First-principles data

rhombohedral perovskite LAO, Mg–N defect pair (Mg_Al–N_O) by r2SCAN (remark: Mg_Al–N_O(0) is lower with its parts further apart) -> metastable (0/1-) acceptor level above the valence band 0.86 eV
monoclinic gallium(III) oxide, Sn–vacancy defect pair (Sn_Ga–Vac_O) by r2SCAN (remark: Sn_Ga–v_O(+3) is lower with its parts further apart; Sn_Ga–v_O(+2) is lower with its parts further apart) -> metastable (3+/2+) triple donor level above the valence band 1.61 eV
α-quartz germania [#152], P–H defect pair (P_Ge–Hᵢ) by HSE06 (remark: the host may rearrange around P_Ge–H_i(0)) -> metastable (1+/0) donor level above the valence band 3.54 eV, metastable (1+/0) donor level below the conduction band 2.01 eV
monoclinic zirconium dioxide, N–Sr defect pair (N_O–Sr_Zr) by HSE06 -> metastable (2-/3-) triple acceptor level above the valence band 2.39 eV, metastable (2-/3-) triple acceptor level below the conduction band 2.90 eV